According to PET-OMAD-S (machine-learned potential), SiGe [P-6m2] has a transverse sound velocity v$_{t}$ of the polycrystalline aggregate of 3.427 km/s and a Debye characteristic temperature from elastic data of 408.9 K.
At the PBEsol level, CsRb3Pd2H8 [P-4] shows a transverse sound velocity v$_{t}$ of the polycrystalline aggregate of 1.325 km/s and a Debye characteristic temperature from elastic data of 159.4 K.
At the PET-MAD-S 1.6+D3(BJ) (machine-learned potential) level, Zn$_{4}$Se$_{3}$SF$_{4}$ [P1] shows a transverse sound velocity v$_{t}$ of the polycrystalline aggregate of 1.639 km/s and a Debye characteristic temperature from elastic data of 200.2 K.
According to PBEsol, BiAsTe$_{3}$ [P2$_{1}$/m] has a transverse sound velocity v$_{t}$ of the polycrystalline aggregate of 1.387 km/s and a Debye characteristic temperature from elastic data of 145.3 K.